Simulation summary

* Sc9In6CTe18 [Cm], no spin: r2SCAN+rVV10 enthalpy of formation -0.95 eV per atom
* GdO(NO3) [Aem2]: r2SCAN+rVV10 enthalpy of formation -1.82 eV per atom
* Cu₄Ni₁₅Ta [P4/mmm, no. 123]: r2SCAN meta-GGA enthalpy of formation -0.02 eV per atom
* Sr3SiO5 [P4/ncc]: HSE06 hybrid DFT enthalpy of formation -3.04 eV per atom
* Al₂Cr₃B₂ [Cmmm, no. 65]: r2SCAN meta-GGA enthalpy of formation -0.34 eV per atom
* Pd₃Nb₂Se₈ [Pbam, no. 55]: r2SCAN+rVV10 enthalpy of formation -0.71 eV per atom
* V2Mo2O11 [R-3m]: r2SCAN+rVV10 enthalpy of formation -2.17 eV per atom
* AgMgGaTe3 [C222]: r2SCAN+rVV10 enthalpy of formation -0.52 eV per atom